Formula; Space group; System; Theory; Remark; Result
4H-SiC; P63mc; Sc on Si's site next to interstitial O, 4H polytype, charge +1, C1 but nearly Cs symmetry, local vibrational mode: the 2nd highest of 2, mostly of atoms other than the defect's O; r2SCAN meta-GGA; "the ground state's spin is unsure; may lie within the host's longitudinal optical band"; harmonic wavenumber ν̃ 968 1/cm
Hf0.5Zr0.5O2:Mg (Pca2₁, 6.25% cation-site substitution, 3.12% of O sites vacant for charge balance); -; ε = 0% (biaxial), (001) film, Hf15Zr15Mg2O62 SQS supercell, uniform P reversal along the tetragonal-mediated path; DFT-LDA; "not checked against measurements; the tetragonal structure is distorted"; "energy barrier to polarisation reversal, ΔEb 32.1 meV per formula unit; ΔE between final and initial polarization states, E_final − E_initial, with dopants kept on their original sites 6.8 meV per formula unit; half the switched polarization along c 47.5 μC/cm2"
product complex of the gas-phase protolysis Sc(MeCp)3 + CH3OH → Sc(CH3O)(MeCp)2 + MeCpH; -; "singlet; MeCpH: 1-methylcyclopentadiene"; ωB97X-D3(BJ); -; "Sc–C separation for the bond that undergoes scission in the reaction 2.90 Å; bond order (Mayer) of the Sc–C bond broken on going from reactants to products 0.27; H–O separation for the bond that undergoes scission in the reaction 2.64 Å; bond order (Mayer) of the H–O bond broken on going from reactants to products 0.00; Sc-O bond distance (bond that forms during the reaction) 1.92 Å; Mayer bond order (MBO) of the Sc–O bond created during the reaction 0.85"
P-4m2 phase of GaAlAs2 with silicon substituted for 6.25% of its aluminum atoms (6.8×10²⁰ dopants per cm³); -; long-range-ordered alloy, regularly spaced neutral dopants, constrained to the pristine r2SCAN cell, no SO coupling; TASK on r2SCAN geometries; not checked against measurements; free-electron-to-donor ratio n/ND 1